Calculated properties

* amorphous InGaZnO4, O atom (bonded to 2 Ga and 1 Zn; 3.32 Å from the defect) at an O vacancy holding one H (charge -1; as H on metal; the missing O was bonded to 2 In and 1 Ga; nearest metals In at 1.9 Å, In at 2.5 Å, Ga at 3.1 Å, Ga at 3.7 Å and Ga at 3.8 Å): r²SCAN (remark: such values missed their lab check; a learned potential made the glass; it may ionize in a larger cell; metals trap two of the electrons, and in HSE06 such forms are almost never as stable as charge +1; the sign means little, as η is near 1) NQCC C_Q for ¹⁷O 5.01 MHz, EFG asymmetry parameter η 0.97
* amorphous mixed oxide of indium, gallium and zinc in the atomic proportions 2:1:1, O atom (bonded to 2 In and 2 Ga; 3.42 Å from the defect) at interstitial H (charge -1; as a hydroxyl; nearest metals In at 2.8 Å, In at 2.8 Å, In at 2.9 Å, In at 3.0 Å and In at 3.1 Å): LAK on r²SCAN geometries (remark: such values missed their lab check; a learned potential made the glass; it may ionize in a larger cell; metals trap two of the electrons, and in HSE06 such forms are almost never as stable as charge +1; includes a lasting rearrangement of the glass) NQCC C_Q for ¹⁷O -2.80 MHz
* amorphous mixed oxide of indium, gallium and zinc in the atomic proportions 1:3:6, O atom (bonded to 2 Ga and 1 Zn; to 2 Ga and 2 Zn without the defect; 3.36 Å from the defect) at an O vacancy (charge +2; the missing O was bonded to 1 In and 3 Zn; nearest metals Zn at 2.2 Å, In at 2.4 Å, Zn at 2.8 Å, Ga at 3.0 Å and Zn at 3.0 Å): HSE06 on r²SCAN geometries (remark: such values missed their lab check; a learned potential made the glass) NQCC C_Q for ¹⁷O 4.91 MHz
* amorphous Ga2O3, O atom (bonded to 3 Ga at 1.81 to 2.02 Å), defect-free, melt-quenched sample 2: r²SCAN (remark: such values missed their lab check; a learned potential made the glass) NQCC C_Q for ¹⁷O 4.61 MHz, EFG asymmetry parameter η 0.66